Simulation summary

MnThO<sub>3</sub> [Pnma, #62] by r2SCAN+U => ρ 8.41 g/cc, decomposition energy ΔE<sub>d</sub> (compound minus competing phases) 141 meV per atom
K5V10O4F17 [Cmm2] by r2SCAN+U => ρ 3.81 g/cc, decomposition energy ΔE<sub>d</sub> (compound minus competing phases) 35 meV per atom